DFT results

Calculations on trigonal LiMgWF₆ (P3̄1c, #163) with r2SCAN+U yield an average volume per atom of 11.7 A^3/atom.
Calculations on hexagonal Zr₆Si₂B (P6̄2m, #189) with r2SCAN yield a modulus of rigidity (G) of 79.3 GPa, a modulus of elasticity of 198 GPa, a lateral contraction ratio ν of 0.25, a crystal density of 6.05 g/cm³, a bulk modulus B of 132 GPa and an A^U of 0.07.